Computed values

| compound | case | theory | remark | mean polar displacement of Mg along a [Å] | mean polar displacement of Mg along b [Å] | mean polar displacement of Mg along c [Å] | ionic polarization from formal charges [μC/cm²] |
|---|---|---|---|---|---|---|---|
| rocksalt MgO with 2 Mg replaced by Be in a supercell of 16 formula units | one special quasirandom structure, (001) film biaxially strained by -2%, space group P1, pseudocubic a ≤ b | LDA | not checked against measurements; includes local shifts around the defects | 0.018 | 0.005 | 0.031 | 17.9 |
| rocksalt MgO with 4 Mg replaced by Be in a supercell of 16 formula units | one special quasirandom structure, (001) film biaxially strained by -1%, space group P1, pseudocubic a ≤ b | PBEsol | not checked against measurements; includes local shifts around the defects | 0.040 | 0.046 | 0.079 | 49.7 |
| rocksalt MgO with 2 Mg replaced by Be in a supercell of 16 formula units | one quasi-random cell, (111) film clamped to the lattice of NbN, space group P1, pseudocubic axes a ≤ b ≤ c | LDA | not checked against measurements; includes local shifts around the defects | 0.027 | 0.032 | 0.028 | 22.2 |
| rocksalt MgO with 8 Mg replaced by Be in a supercell of 16 formula units | most stable configuration found, fully relaxed, P1 symmetry, pseudocubic a ≤ b ≤ c | r2SCAN+rVV10 | not checked against measurements; the rock-salt cell is probably only metastable; the rock-salt cell is far from its ideal form; includes local shifts around the defects | 0.026 | 0.080 | 0.174 | 37.3 |
| (110)-oriented rock-salt MgO/BeO superlattice | layer thicknesses of 1 and 1 cation planes, no external stress, P21 phase, pseudocubic a ≤ b | r2SCAN+rVV10 | not checked against measurements; the rock-salt cell is probably only metastable | 0.155 | 0.000 | 0.000 | 57.5 |
| rocksalt MgO with 2 Mg replaced by Ba in a supercell of 16 formula units | one quasi-random cell, stress-free, space group Fmm2, pseudocubic axes a ≤ b ≤ c | PBEsol | not checked against measurements; the rock-salt cell is partly reconstructed; includes local shifts around the defects | 0.000 | 0.214 | 0.214 | 45.9 |
| (110)-oriented rock-salt MgO/BeO superlattice | layer thicknesses of 4 and 2 cation planes, no external stress, P21 phase, pseudocubic a ≤ b | PBEsol | not checked against measurements | 0.000 | 0.000 | 0.169 | 47.4 |
| rocksalt MgO with 8 Mg replaced by Sr in a supercell of 16 formula units | one SQS realization, zero-stress geometry, s.g. P1, a ≤ b ≤ c in pseudocubic notation | r2SCAN+rVV10 | not checked against measurements; includes local shifts around the defects | 0.081 | 0.039 | 0.109 | 7.3 |
| rocksalt MgO with 2 Mg replaced by Be in a supercell of 16 formula units | one quasi-random cell, (111) film clamped to the lattice of TiN, space group P1, pseudocubic axes a ≤ b ≤ c | r2SCAN+rVV10 | not checked against measurements; includes local shifts around the defects | 0.027 | 0.028 | 0.015 | 20.6 |
| a (001) superlattice of rock-salt MgO and BeO | 7 and 1 cation planes in turn, stress-free, space group P21, pseudocubic axes a ≤ b | PBEsol | not checked against measurements; functionals give different space groups | 0.000 | 0.038 | 0.000 | 13.2 |
| rocksalt MgO with 4 Mg replaced by Be in a supercell of 16 formula units | one quasi-random cell, (111) film clamped to the lattice of TiN, space group P1, pseudocubic axes a ≤ b ≤ c | LDA | not checked against measurements; for one orientation of the dopants; includes local shifts around the defects | 0.046 | 0.052 | 0.071 | 51.7 |
| rocksalt MgO with 1 Mg replaced by Be in a supercell of 16 formula units | coherently strained (111) film, biaxial ε_∥ = 0%, R3m symmetry, referred to pseudocubic axes with c ≥ b ≥ a | LDA | not checked against measurements; includes local shifts around the defects | 0.016 | 0.016 | 0.016 | 10.5 |